We ran DFT-r2SCAN on an AgCa(010) slab (Cmcm) (remark: on (010), with the saddle 0.53 eV below the gas) and found that its r2SCAN H₂O(g) dissociative chemisorption barrier is 0.00 eV.

When a Cr₂W(116) slab (I4/mmm) is calculated with DFT-r2SCAN, the surface energy γ is 3.28 J/m².